{"compound": "dehydrated amorphous SiO2 with strained, exposed Si sites and 1.4 free OH/nm²", "system": "C atom (in C3H7O; bonded to H, O and 2 C) of reacted iPrOH (split into C3H7O (on Si) and H (on O)), surface concentration Γ = 0.69 nm⁻²", "method": "r2SCAN+rVV10", "remark": "one small patch, and a learned potential made the glass; the surface is metastable, as it has a lower form; other products may be lower", "d_C-H [Å]": 1.10, "d_C-O [Å]": 1.46, "d(C–C) [Å]": 1.51, "z − z(top heavy atom of the adsorbate-free surface) [Å]": 1.1}